First-principles data

[DFT (r2SCAN)] W at the coincidence interface of Ir(111) with Ti-terminated TiN(111), one solute atom per 1.02 nm², matched at 16:13 surface cells, rotated by 13.9°, TiN strained by 0.8% and 0.8% (remark: not checked against measurements; an idealized interface, with no sites tried inside the TiN; the conductor would break within itself first): free-surface segregation energy, solute on the TiN fracture surface, referenced to a substitutional site in bulk iridium (negative if bound) = 4.22 eV
[DFT (r2SCAN)] Ag at the Ir Σ11 (113) symmetric tilt GB with [1-10] tilt axis (fcc), 0.86 nm² per solute atom (remark: not checked against measurements): FS segregation energy with the solute in its most stable site on either fracture surface, substitutional site in bulk Ir as zero (negative = bound) = -2.07 eV